Simulation summary

CH3 on CH3-precovered Ru(0001) (precoverage 5.9 nm⁻²), 1.02 nm² cell | rev-vdW-DF2 (remark: this method missed its lab check on clean surfaces) | adsorption energy ΔE_ads (exothermic negative) -2.09 eV | change in adsorption energy relative to the clean surface (positive = weaker binding) 0.39 eV
SiCl4 on the Si-terminated (110) surface of Mo3Si precovered with 4.4 Cl/nm², 1.35 nm² cell | optB88-vdW//rev-vdW-DF2 (remark: the same calculation in rev-vdW-DF2 missed its lab check on clean surfaces) | adsorption energy ΔE_ads (exothermic negative) -0.65 eV
Si2Cl6 adsorbed on Si-terminated NbSi2(10-12) precovered with 5.2 Br per nm², 1.53 nm² cell | rev-vdW-DF2 (remark: this method missed its lab check on clean surfaces; the surface itself rearranges) | adsorption energy ΔE_ads (exothermic negative) -0.55 eV | change in adsorption energy relative to the clean surface (positive = weaker binding) -0.02 eV
CH3 adsorbed on Al-terminated θ-CuAl2(001) precovered with 2.2 Me-amd per nm², 1.83 nm² cell, Me-amd: N,N'-dimethylacetamidinate | optB88-vdW//rev-vdW-DF2 (remark: the same calculation in rev-vdW-DF2 missed its lab check on clean surfaces; the layer has a lower arrangement that the search missed) | adsorption energy ΔE_ads (exothermic negative) -2.42 eV
atomic I adsorbed on Ni-terminated δ-Ni2Si(100) (axes b < a < c) precovered with 5.7 I per nm², 1.05 nm² cell | rev-vdW-DF2 (remark: this method missed its lab check on clean surfaces) | adsorption energy ΔE_ads (exothermic negative) -2.29 eV | change in adsorption energy relative to the clean surface (positive = weaker binding) 0.82 eV
Sn(NMe2)4 adsorbed on bare monoclinic HfO2(001), coverage 0.95 per nm², intact | r2SCAN+rVV10 (remark: not checked against measurements; the clean slab may have lower forms) | adsorbate binding energy Eb (more negative = stronger binding) -4.40 eV
SiHCl3 on Co/Si-terminated CoSi(100) at an EtCp precoverage of 1.9 per nm², 1.56 nm² cell | optB88-vdW//rev-vdW-DF2 (remark: the same calculation in rev-vdW-DF2 missed its lab check on clean surfaces; it may split as it lands) | adsorption energy ΔE_ads (exothermic negative) -0.74 eV
Ir(Me-amd)(CO)2 adsorbed on Ir(111) precovered with 5.6 CO per nm², 1.61 nm² cell, Me-amd: N,N'-dimethylacetamidinate | r2SCAN+rVV10//rev-vdW-DF2 (remark: the same calculation in rev-vdW-DF2 missed its lab check on clean surfaces) | adsorption energy ΔE_ads (exothermic negative) -3.10 eV | change in adsorption energy relative to the clean surface (positive = weaker binding) 0.86 eV
SiH3CH3 on the mixed cobalt/silicon-terminated CoSi2 (110) surface | optB88-vdW//rev-vdW-DF2 (remark: the same calculation in rev-vdW-DF2 missed its lab check; some starts fell apart, so it may be short-lived) | adsorption energy ΔE_ads (exothermic negative) -0.37 eV | formation energy w.r.t. CH4(g) + SiH4(g) + H2(g) -0.12 eV
NiCl2 adsorbed on the CH3-precovered (5.2 nm⁻²), Ni/Si-terminated NiSi(111) surface, 1.16 nm² cell | RPBE//rev-vdW-DF2 (remark: the same calculation in rev-vdW-DF2 missed its lab check on clean surfaces; the layer rearranges into a higher form than its reference, and a lower one may exist; it may split as it lands) | adsorption energy ΔE_ads (exothermic negative) -1.61 eV | change in adsorption energy relative to the clean surface (positive = weaker binding) 1.34 eV
Mo(CH2CHCH2)Cp(CO)2 adsorbed on Mo(321) precovered with 10.8 O per nm², 1.67 nm² cell | r2SCAN+rVV10//rev-vdW-DF2 (remark: the same calculation in rev-vdW-DF2 missed its lab check on clean surfaces; an adsorbed state may be short-lived; it may split as it lands) | adsorption energy ΔE_ads (exothermic negative) -1.04 eV